{"compound": "gaseous BCl2(OSiMe3)", "system": "name: dichloro(trimethylsiloxy)borane", "method": "G0W0@ωB97X-D3(BJ)//ωB97X-D3(BJ)", "remark": "not checked against measurements", "ionization energy of occupied level 16, counted from the highest, degenerate levels grouped [eV]": 22.5, "ionization energy of occupied level 17, counted from the highest, degenerate levels grouped [eV]": 23.4, "ionization energy of occupied level 18, counted from the highest, degenerate levels grouped [eV]": 25.2, "ionization energy of occupied level 19, counted from the highest, degenerate levels grouped [eV]": 26.0, "ionization energy of occupied level 20, counted from the highest, degenerate levels grouped [eV]": 31.7}